According to DFT (r2SCAN), neutral V_Mn in TaNbMoMn (space group F4̄3m) (32-atom host supercell) has an average outward relaxation of the first-neighbor shell around the defect of -0.002 Å and a maximum host-atom displacement of 0.011 Å. According to hybrid DFT (HSE06), Cd_In (11-fold site) in Sc₃Ni₂In₄ (space group P6̄) (1 out of 12) has a substitution energy E_sub of 0.20 eV. At the r2SCAN+SOC level, Ba₂Pd₄SnSb₃ (space group P4̄m2) shows a mean density of states in a window of roughly ±0.4 eV centred on EF of 0.502 states/eV per atom. According to HLE17, P_O (1-fold site) in RbInW₂O₈ (space group P3̄m1) (12.5% P-doped) has a net μ_spin per cell of 0.997 μ_B and a maximum local spin moment of 0.482 μ_B. At the hybrid DFT (HSE06) level, the (001) surface of TaNi6Cu5 (space group P2/m) (12.2 Å film) shows a mean density of states in a window of roughly ±0.2 eV centred on EF of 0.333 states/eV per atom. According to DFT (r2SCAN), the (100) surface of Y2PdGe2 (space group P4/mbm) (10.1 Å film) has a specific surface energy of 1.28 J m-2. At the rVV10 level, ThFe₂Ge₂ (space group I4/mmm) (remark: doubtful: it includes the strain energy of another functional's geometry) shows an E_f of -0.40 eV atom⁻¹. According to MS-PBEl, Pd₄Cd₂Ag₃ (space group Immm) (remark: doubtful: it includes the strain energy of another functional's geometry) has an E_f of -0.17 eV atom⁻¹.